Computed values

crystal & theory & remark & Δ$_r$E for separately adsorbed species [eV] \\
\hline
H loss from cyclo[CH(O)CH$_2$CH$_2$CHCHCH]* to the surface, giving cyclo[CH(O)CH$_2$CHCHCHCH]* + H*, on Ru(10$\bar{1}$5) & RPBE//rev-vdW-DF2 & not checked against measurements & -0.32 \\